crystal; space group; case; functional; remark; energy of formation [eV]
GeHfO₈Ti₂; #6; neutral interstitial Ge, 24-atom cell, from the pure elements; r²SCAN; -; 1.9
HgSe₃Te₃Zn₅; #8; neutral Zn vacancy defect (site 4 of 5), 36-atom cell, from the pure elements; PET-MAD-S 1.6 (machine-learned potential); -; 2.6
zirconium vanadium carbide Zr₃V₂C₅; #12; neutral Zr vacancy defect (site 2 of 2), 30-atom cell, from the pure elements; r²SCAN+D3(BJ)-ATM; doubtful: it includes the strain energy of another functional's geometry; 6.9
Cd₄Mg₂S₃Se₃; #10; neutral interstitial F, 24-atom cell, from the pure elements; mBEEF; doubtful: it includes the strain energy of another functional's geometry; -1.8
zirconium chromium nitride Zr₃Cr₂N₅; #12; neutral Zr vacancy defect (site 1 of 2), 30-atom cell, from the pure elements; GGA-PBEsol; -; 2.9
As₂C₂Hf₃V; #156; neutral Hf vacancy defect (site 1 of 3), 32-atom cell, from the pure elements; r²SCAN+SOC; doubtful: it includes the strain energy of another functional's geometry; 5.2
tin germanide SnGe₁₃; #1; neutral interstitial Sn, 28-atom cell, Sn-rich; N12; doubtful: it includes the strain energy of another functional's geometry; 3.2
calcium nickel copper germanide Ca₂Ni₄CuGe₃; #115; neutral Ni vacancy defect (site 1 of 3), 30-atom cell, from the pure elements; GGA-PBEsol; -; 1.0
palladium chromium telluride PdCr₂Te₄; #141; neutral Cr vacancy defect, 28-atom cell, from the pure elements; r²SCAN; -; 2.2
CN₃Ta₂V₂; #156; neutral interstitial H, 32-atom cell, from the pure elements; optB88-vdW; doubtful: it includes the strain energy of another functional's geometry; -0.3
Ti3Co; Cmcm; neutral Ti vacancy (14-fold site), 24-atom cell, Co-rich; GGA-PBEsol; -; 2.4
P₂S₄Zr₅; #166; neutral Zr vacancy defect (site 3 of 3), 33-atom cell, from the pure elements; HSE06+D3(BJ); doubtful: it includes the strain energy of another functional's geometry; 6.5
cobalt nickel oxide Co₃Ni₂O₈; #12; neutral O vacancy defect (next to 3 Co), 26-atom cell, from the pure elements; GGA-PBEsol; doubtful; 2.1
C₂HfN₂Nb₃; #8; neutral C on the N site (next to 2 Hf and 4 Nb), 32-atom cell, from the pure elements; HSE; doubtful: it includes the strain energy of another functional's geometry; 1.4
Co₂GeNSr; #63; neutral Co vacancy defect, 30-atom cell, from the pure elements; r²SCAN+rVV10; doubtful: it includes the strain energy of another functional's geometry; 0.8
beryllium cadmium zinc telluride BeCd₂Zn₅Te₈; #160; neutral Te vacancy defect (site 6 of 8), 48-atom cell, from the pure elements; r²SCAN; -; 3.4
Ca2ZnO3; Immm; neutral O vacancy (site 2 of 2), 30-atom cell, from the pure elements; HSE; -; 5.4
intermetallic Nb₆Mo₅Mn; #71; neutral Mn on the Mo site (site 1 of 3), 24-atom cell, from the pure elements; r²SCAN; -; 0.5
intermetallic Mg₃Y₂; #123; neutral Mg vacancy defect (site 3 of 4), 40-atom cell, Y-rich; r²SCAN; -; 1.2
indium gallium arsenide In₂GaAs₃; #4; neutral interstitial As, 24-atom cell, from the pure elements; r²SCAN+D4; doubtful: it includes the strain energy of another functional's geometry; 2.4
Sc6SnSe5; C2/m; neutral Sn-on-Se antisite (site 1 of 3), 36-atom cell, from the pure elements; r²SCAN+D3(BJ); doubtful: it includes the strain energy of another functional's geometry; 2.2
CsCaSbCl6; P312; neutral Cl vacancy, 27-atom cell, from the pure elements; MS-B86bl; doubtful: it includes the strain energy of another functional's geometry; 2.6
intermetallic RuRh₃Co₂Al₆; #123; neutral Ru vacancy defect, 48-atom cell, from the pure elements; PET-OMat-S (machine-learned potential); -; 1.4
zirconium niobium nitride ZrNb₂N₃; #155; neutral Zr on the Nb site (site 2 of 2), 48-atom cell, from the pure elements; r²SCAN+D3(BJ)-ATM+SOC; doubtful: it includes the strain energy of another functional's geometry; -1.1
intermetallic Ti₂RhPtGa₂; #187; neutral Ga on the Ti site, 36-atom cell, from the pure elements; MACE-MPA-0 (machine-learned potential); -; 1.3
ordered Sc₅Sb₁.₅As₁.₅; #189; neutral Sc on the Sb site, 32-atom cell, from the pure elements; PET-OMAD-S (machine-learned potential); -; 3.4
Cd₅Mg₃S₆Se₂; #8; neutral interstitial Li, 32-atom cell, from the pure elements; GGA-PBEsol; -; 0.2
AgBa₂CuF₂Te₂; #115; neutral Te vacancy defect, 32-atom cell, from the pure elements; r²SCAN+rVV10; doubtful: it includes the strain energy of another functional's geometry; 2.2
intermetallic W₇Mo₅; #65; neutral Mo on the W site (site 2 of 3), 24-atom cell, Mo-rich; PET-OMat-S (machine-learned potential); -; 0.0
intermetallic Rb₂CdPb; #63; neutral Pb vacancy defect, 32-atom cell, from the pure elements; PET-OMat-S+D3(BJ) (machine-learned potential); -; 1.1
scandium vanadium aluminum oxide ScV₂AlO₆; #146; neutral Sc on the Al site, 40-atom cell, from the pure elements; GGA-PBEsol; -; -1.3
tin platinum selenide Sn₄PtSe₁₀; #164; neutral Se vacancy defect (site 4 of 5), 45-atom cell, from the pure elements; r²SCAN+rVV10; -; 2.3